Computed values

With DFT (r2SCAN), we obtain for NaAg4Br5 (I4/mmm, #139) (-1.6% biaxial strain parallel to (001)) a theoretical band gap of 1.4 eV. Calculations on Cd2InPN4 (Pmn2_1, #31) with DFT-PBEsol yield a theoretical band gap of 0.3 eV. Calculations on ScSn2TaO6 (Amm2, #38) with RS-DDH yield a theoretical band gap of 3.5 eV. With SCAN+rVV10, we obtain for RaTe (Fm-3m, #225) a theoretical band gap of 2.1 eV. Calculations on K2MoF5 (P4/mmm, #123) with evGW0@r2SCAN (remark: not the ground state) yield a theoretical band gap of 5.3 eV. Calculations on InAlBP3 (Cm, #8) with GW (G0W0@PBEsol) yield a theoretical band gap of 1.3 eV. Calculations on Ta2VCN2 (Cm, #8) with revTPSS yield a theoretical band gap of 0.0 eV. With r2SCAN+rVV10, we obtain for TaAu2 (I4/mmm, #139) (at the lattice parameters of HfAu2) a theoretical band gap of 0.0 eV. With hybrid DFT (HSE06), we obtain for BaSrAsBr (R3m, #160) a theoretical band gap of 2.2 eV. With hybrid DFT (HSE06), we obtain for Hf3Sn (Pm-3m, #221) a theoretical band gap of 0.0 eV. With DFT (LDA), we obtain for MoW2N6 (C222) (at 0.5 GPa) a theoretical band gap of 0.7 eV. With HSE06+D3(BJ), we obtain for SbBr3 (P-1, #2) (1 GPa) a theoretical band gap of 3.3 eV.